DFT results

With r²SCAN, we obtain for LaRhIn (P-62m) a volume of 23.2 Å³/atom.